Simulation summary

rev-vdW-DF2 run on HCOOH* dissociation to CHOH* and O* on the Ir(211) surface with 1.6 preadsorbed EtCp ligands per nm², A = 1.82 nm² (remark: this method missed its lab check on clean surfaces' barriers; any barrier to entering the layer is left out) finished: transition-state energy referenced to the vapor-phase reactant = -0.43 eV
rev-vdW-DF2 run on reaction Rh(C2H4)2(Cp)* → Rh(C2H4)2* + (Cp)* on Rh(111) precovered with 7.6 CO per nm², A = 1.57 nm² (remark: this method missed its lab check on clean surfaces' barriers; any barrier to entering the layer is left out; DFT didn't follow the whole path) finished: transition-state energy referenced to the vapor-phase reactant = -1.50 eV
rev-vdW-DF2 run on dissociation of adsorbed H2O into adsorbed OH and H on Cl-precovered Mo(110) (5.3 Cl atoms per nm²), A = 1.12 nm² (remark: this method missed its lab check on clean surfaces' barriers; any barrier to entering the layer is left out) finished: transition-state energy referenced to the vapor-phase reactant = 0.15 eV
RPBE//rev-vdW-DF2 run on HCOOH* dissociation to HCOO* and H* on the Ru(10-15) surface with 1.8 preadsorbed EtCp ligands per nm², A = 1.69 nm² (remark: any barrier to entering the layer is left out) finished: transition-state energy referenced to the vapor-phase reactant = 0.01 eV
optB88-vdW//rev-vdW-DF2 run on the reaction MoF6* → MoF5* + F* on Si-terminated tetragonal MoSi2(112) precovered with 7.3 F per nm², 1.24 nm² cell (remark: the same calculation in rev-vdW-DF2 missed its lab check on clean surfaces' barriers; the surface itself rearranges; the layer rearranges into a higher form than its reference, and a lower one may exist; may include a further rebuilding of the surface; any barrier to entering the layer is left out; the saddle is mainly another motion than the bond's breaking) finished: transition-state energy referenced to the vapor-phase reactant = -0.85 eV
RPBE//rev-vdW-DF2 run on SiH2Cl2* dissociation to SiH2Cl* + Cl* on the Ru/Si termination of CsCl-type RuSi(110), O-precovered at 12.3 nm⁻², A = 0.97 nm² (remark: the layer has a lower arrangement that the search missed; the surface itself rearranges; the layer rearranges into a higher form than its reference, and a lower one may exist; the search may have missed a lower arrangement of the layer; may include a further rebuilding of the surface; only an estimate, as no saddle converged) finished: transition-state energy referenced to the vapor-phase reactant = 3.00 eV
rev-vdW-DF2 run on the reaction Si3H8* → SiH3SiHSiH3* + H* on Ni/Si-terminated NiSi(111) precovered with 1.9 dmap per nm², 1.54 nm² cell, dmap: 1-dimethylamino-2-propoxide (remark: this method missed its lab check on clean surfaces' barriers; the layer has a lower arrangement that the search missed; any barrier to entering the layer is left out) finished: transition-state energy referenced to the vapor-phase reactant = -0.43 eV
RPBE//rev-vdW-DF2 run on elementary step SiF3I* → SiF3* + I* at the Co/Si-terminated (110) surface of CoSi2 finished: transition-state energy referenced to the vapor-phase reactant = 0.60 eV
optB88-vdW//rev-vdW-DF2 run on reaction I2* → 2 I* on Si-terminated MnP-type RhSi(011) (axes b < a < c) precovered with 8.8 Cl per nm², A = 1.58 nm² (remark: the same calculation in rev-vdW-DF2 missed its lab check on clean surfaces' barriers; the saddle has no imaginary mode on a rigid slab; any barrier to entering the layer is left out) finished: transition-state energy referenced to the vapor-phase reactant = -0.11 eV
optB88-vdW//rev-vdW-DF2 run on H loss from Si3H8* to form SiH3SiH2SiH2* and H* on the Si-terminated (111) facet of C54-type TiSi2 already bearing 8.8 Br adatoms per nm², A = 1.36 nm² (remark: the same calculation in rev-vdW-DF2 missed its lab check on clean surfaces' barriers; the layer has a lower arrangement that the search missed; the surface itself rearranges; counts from the reactant's rearranged layer; the top may be too high, as its layer is in a higher form than the reactant's; the search may have missed a lower arrangement of the layer; may include a further rebuilding of the surface; the layer is metastable) finished: transition-state energy referenced to the vapor-phase reactant = 1.88 eV
rev-vdW-DF2 run on the reaction Al(N(CH3)2)2(Cp)* → Al(N(CH3)2)(Cp)* + N(CH3)2* on Al-terminated Ni2Al3(10-11) (remark: this method missed its lab check) finished: transition-state energy referenced to the vapor-phase reactant = -2.41 eV
r2SCAN+rVV10//rev-vdW-DF2 run on reaction Ni(EtCp)2* → Ni(EtCp)* + (EtCp)* on Al/Ni-terminated NiAl(110) precovered with 11.0 H per nm², A = 1.64 nm² (remark: the same calculation in rev-vdW-DF2 missed its lab check on clean surfaces' barriers; any barrier to entering the layer is left out) finished: transition-state energy referenced to the vapor-phase reactant = -0.02 eV
r2SCAN+rVV10//rev-vdW-DF2 run on surface Al(CH3)3 splitting into Al(CH3)2 and CH3, all adsorbed, on Al/Co-terminated CoAl(110) precovered with 6.6 Cl per nm², A = 0.91 nm² (remark: the same calculation in rev-vdW-DF2 missed its lab check on clean surfaces' barriers; the saddle has no imaginary mode on a rigid slab; the energy of spin polarization is rev-vdW-DF2's; the layer rearranges into a higher form than its reference, and a lower one may exist; any barrier to entering the layer is left out; the slab's lower magnetic state isn't used; DFT didn't follow the whole path) finished: transition-state energy referenced to the vapor-phase reactant = -0.42 eV
optB88-vdW//rev-vdW-DF2 run on reaction Si2H6* → SiH3SiH2* + H* on Si-terminated PtSi(011) (axes b < a < c) precovered with 4.4 PF3 per nm², A = 1.58 nm² (remark: the same calculation in rev-vdW-DF2 missed its lab check on clean surfaces' barriers; the layer has a lower arrangement that the search missed; the barrier may be too high, as the path starts above the reactants' lowest state; counts from the reactant's rearranged layer; the top may be too high, as its layer is in a higher form than the reactant's; the search may have missed a lower arrangement of the layer) finished: transition-state energy referenced to the vapor-phase reactant = 1.01 eV, coverage-induced shift of the transition-state energy from its clean-surface value, both relative to the gas phase = 1.13 eV
optB88-vdW//rev-vdW-DF2 run on surface Al(C2H5)3 splitting into Al(C2H5)2 and C2H5, all adsorbed, on Al/Sc-terminated Al3Sc(111) precovered with 5.2 I per nm², A = 1.16 nm² (remark: the same calculation in rev-vdW-DF2 missed its lab check on clean surfaces' barriers; the saddle has no imaginary mode on a rigid slab; any barrier to entering the layer is left out) finished: transition-state energy referenced to the vapor-phase reactant = -0.47 eV
RPBE//rev-vdW-DF2 run on dissociation of TiCl4* into TiCl3* and Cl* on the Al-terminated Al3Ti(110) surface precovered with 17.1 Al atoms/nm², A = 1.4 nm² (remark: DFT didn't follow the whole path) finished: transition-state energy referenced to the vapor-phase reactant = 0.37 eV, coverage-induced shift of the transition-state energy from its clean-surface value, both relative to the gas phase = 1.03 eV
optB88-vdW//rev-vdW-DF2 run on the reaction SiH4* → SiH3* + H* on Si-terminated TaSi2(10-12) precovered with 9.2 Cl per nm², 1.53 nm² cell (remark: the same calculation in rev-vdW-DF2 missed its lab check on clean surfaces' barriers; the layer has a lower arrangement that the search missed; the surface itself rearranges; the layer rearranges into a higher form than its reference, and a lower one may exist; may include a further rebuilding of the surface; the layer is metastable) finished: transition-state energy referenced to the vapor-phase reactant = 0.97 eV
RPBE//rev-vdW-DF2 run on reaction Al(acac)(CH3)2* → Al(acac)(CH3)* + CH3* on Al/Cu-terminated θ-CuAl2(101), acac: acetylacetonate finished: transition-state energy referenced to the vapor-phase reactant = 1.34 eV
rev-vdW-DF2 run on NbF5* dissociation into NbF4* and F* on Si-terminated NbSi2(10-12) with 5.2 preadsorbed I atoms per nm², A = 1.53 nm² (remark: this method missed its lab check on clean surfaces' barriers; any barrier to entering the layer is left out; the saddle is mainly another motion than the bond's breaking) finished: transition-state energy referenced to the vapor-phase reactant = -0.16 eV
rev-vdW-DF2 run on reaction Ru(EtCp)2* → Ru(EtCp)* + (EtCp)* on Al-terminated RuAl(100) precovered with 13.6 H per nm², A = 1.61 nm² (remark: this method missed its lab check on clean surfaces' barriers; any barrier to entering the layer is left out; DFT didn't follow the whole path) finished: transition-state energy referenced to the vapor-phase reactant = -0.23 eV
RPBE//rev-vdW-DF2 run on MoCl5* dissociation into MoCl4* and Cl* on Si-terminated Mo3Si(110) with 14.8 preadsorbed H atoms per nm², A = 1.35 nm² (remark: the layer rearranges into a higher form than its reference, and a lower one may exist; a lower path, on which other bonds change too, may exist; any barrier to entering the layer is left out) finished: transition-state energy referenced to the vapor-phase reactant = -1.05 eV